Simulation summary

- surface reaction RuCl2(CO)3_ads → RuCl(CO)3_ads + Cl_ads on Ru(0001) with 7.9 × 10¹⁴ cm⁻² of preadsorbed CO, 1.02 nm² surface supercell: RPBE//rev-vdW-DF2 energy of the transition state relative to the gas-phase reactant 1.55 eV, energy of the transition state less that on the clean surface, both relative to the gas 4.23 eV
- loss of one H atom from adsorbed CH2CHCHCH2 to the Rh(211) surface, leaving CH2CHCCH2* and H*, at an oxygen precoverage of 5.6 atoms per nm², 1.07 nm² surface supercell: rev-vdW-DF2 (remark: this method missed its lab check on clean surfaces' barriers; the layer rearranges into a higher form than its reference, and a lower one may exist; the search may have missed a lower arrangement of the layer; any barrier to entering the layer is left out) energy of the transition state relative to the gas-phase reactant -1.12 eV